Computed values

[DD-PBE0 on HSE06 geometries] 4H-SiC (P63mc), Cu on Si's site, 4H polytype, charge -2, spin 1/2, on the hexagonal site of Si, about Cs symmetry, nucleus: C with 3 Si at 1.82 to 1.85 Å and 1 Cu at 2.01 Å, 2.01 Å from the atom with the most spin, mean of 2 alike: isotropic ¹³C hyperfine coupling a = 38.9 MHz, axial ¹³C hyperfine coupling b (A∥ = a + 2b) = 18.8 MHz, net spin on the atom (in its Voronoi cell) = 0.190 electrons